Simulation summary

| Crystal | Symmetry | System | Functional | Remark | ²⁷Al isotropic hyperfine coupling constant [MHz] | ²⁷Al dipolar hyperfine coupling b (A∥ = a_iso + 2b) [MHz] |
|---|---|---|---|---|---|---|
| alpha-aluminum(III) oxide | - | Ca_Al-Ge_Al associate, charge -1, spin 1/2, about C3 symmetry, nucleus: Al with 6 O at 1.85 to 2.00 Å, 3.54 Å from the atom with the most spin, mean of 3 alike | DD-PBE0 on HSE06 geometries | this charge is never the stable one; the isotropic part lacks core polarization | 3.15 | 0.71 |
| wurtzite aluminium nitride | - | B_Al-Ca_Al associate, charge +1, spin 1, about C1 symmetry, nucleus: Al with 4 N at 1.83 to 1.91 Å, 1.91 Å from the atom with the most spin | DD-PBE0 on HSE06 geometries | the isotropic part lacks core polarization | -12.8 | 0.72 |
| hexagonal boron nitride | - | Al_B-O_N associate, at the measured lattice, charge 0, spin 1/2, about Cs symmetry, nucleus: Al with 3 N at 1.78 to 2.26 Å and 1 O at 1.88 Å, part of the defect, 2.34 Å from the atom with the most spin | PBEsol on HSE06 geometries | the isotropic part lacks core polarization | 491 | 28.6 |
| monoclinic gallium sesquioxide | - | Al_Ga-Ca_Ga associate, charge 0, spin 1/2, on the Ga site with 6 O at a mean 2.00 Å and the Ga site with 6 O at a mean 2.00 Å, about C1 symmetry, nucleus: Al with 6 O at 1.88 to 1.96 Å, part of the defect, 1.96 Å from the atom with the most spin | PBEsol on HSE06 geometries | the isotropic part lacks core polarization | -12.4 | 0.66 |
| anatase titanium(IV) oxide | I41/amd, No. 141 | Al_Ti-Y_Ti associate, charge -1, spin 1/2, about Cs symmetry, nucleus: Al with 6 O at 1.85 to 2.03 Å, part of the defect, 2.03 Å from the atom with the most spin | r²SCAN on HSE06 geometries | this charge is never the stable one; the isotropic part lacks core polarization | -13.2 | 0.85 |
| magnesium monoxide (MgO) | Fm-3m, No. 225 | Al_Mg-Ti_Mg associate, charge +1, spin 1, about C2v symmetry, nucleus: Al with 6 O at 1.95 to 1.97 Å, part of the defect, 3.0 Å from the atom with the most spin | DD-PBE0 on HSE06 geometries | the isotropic part lacks core polarization | 9.56 | 0.65 |
| monoclinic hafnium(IV) oxide | P21/c, No. 14 | Al_Hf-Zr_Hf associate, charge 0, spin 1/2, about C1 symmetry, nucleus: Al with 6 O at 1.85 to 2.12 Å, part of the defect, 2.12 Å from the atom with the most spin | HSE | a lower, rearranged state exists; the isotropic part lacks core polarization | -14.4 | 0.84 |
| bixbyite yttrium sesquioxide | - | Al_Y-Ge_Y associate, charge 0, spin 1/2, on the Y site with 6 O at a mean 2.28 Å and the Y site with 6 O at a mean 2.28 Å, about C1 symmetry, nucleus: Al with 4 O at 1.82 to 1.89 Å, part of the defect, 3.87 Å from the atom with the most spin | HSE | this charge is never the stable one; the isotropic part lacks core polarization | 0.09 | -0.24 |
| hexagonal gallium mononitride | - | Al_Ga-Li_Ga associate, charge -1, spin 1/2, about C1 symmetry, nucleus: Al with 4 N at 1.83 to 1.92 Å, part of the defect, 3.87 Å from the atom with the most spin | HSE | the isotropic part lacks core polarization | -1.09 | 0.31 |